crystal, symmetry, method, DOS near EF (about ±0.4 eV) [states/eV per atom]
Zr6Ni2ON, "C2/m, no. 12", AM05, 0.641